{"compound": "α-gallium(III) nitride", "system": "Be at the Ga position, charge -1, atom: Ga with 4 N at 1.93 to 1.98 Å, 3.1 Å from the defect", "method": "r²SCAN", "Ga Bader charge q (ground state) [e]": 1.60, "Bader charge difference Δq of Ga (defective minus pristine crystal) [e]": -0.01}
{"compound": "β-gallia", "space_group": "C2/m", "system": "As at the Ga position, charge +2, on the Ga site with 4 O at 1.84 to 1.87 Å, atom: Ga with 4 O at 1.82 to 1.93 Å, 3.1 Å from the defect", "method": "r²SCAN", "Ga Bader charge q (ground state) [e]": 1.92, "Bader charge difference Δq of Ga (defective minus pristine crystal) [e]": 0.01}